Simulation summary

A neutral sulfur vacancy defect (VS) (site 2 of 6) in Cd4HgZnS6 [No. 156] (36 atoms/cell) was studied in r2SCAN+D3(BJ)-ATM, where its theoretical width of the largest electronic gap close to EF equals 1.033 eV and its theoretical energy of the lowest unoccupied state relative to the highest occupied state equals 1.033 eV. A germanium-for-aluminum substitution (GeAl) (4-fold site) in Ca2Al2O5 [No. 46] (1 of 8 replaced) was studied in DFT (r2SCAN), where its theoretical width of the largest electronic gap close to EF equals 1.334 eV and its theoretical energy of the lowest unoccupied state relative to the highest occupied state equals 1.011 eV. Within HSE06+D3(BJ), TiSn3S4Se4 [Pm] is found to have a theoretical width of the largest electronic gap close to EF of 0.271 eV and a theoretical energy of the lowest unoccupied state relative to the highest occupied state of 0.271 eV. Within hybrid DFT (HSE06), Sn3Ge4Se2Te5 [No. 8] is found to have a theoretical width of the largest electronic gap close to EF of 0.324 eV and a theoretical energy of the lowest unoccupied state relative to the highest occupied state of 0.324 eV. Within DFT-PBEsol, the neutral rubidium self-interstitial (Rb(i)) in Cs2RbAlCl6 [No. 225] (30 atoms/cell) is found to have a theoretical width of the largest electronic gap close to EF of 3.830 eV and a theoretical energy of the lowest unoccupied state relative to the highest occupied state of 0.049 eV. Ca2AlGeP [No. 11] was studied in hybrid DFT (HSE06), where its theoretical width of the largest electronic gap close to EF equals 0.444 eV and its theoretical energy of the lowest unoccupied state relative to the highest occupied state equals 0.444 eV. Ga3Al3P2As4 [No. 25] was studied in hybrid DFT (HSE06), where its theoretical width of the largest electronic gap close to EF equals 2.033 eV and its theoretical energy of the lowest unoccupied state relative to the highest occupied state equals 2.033 eV. Within hybrid DFT (HSE06), a neutral oxygen vacancy defect (VO) (site 1 of 2) in MgSnO2 [No. 42] (36 atoms/cell) is found to have a theoretical width of the largest electronic gap close to EF of 2.169 eV and a theoretical energy of the lowest unoccupied state relative to the highest occupied state of 2.169 eV.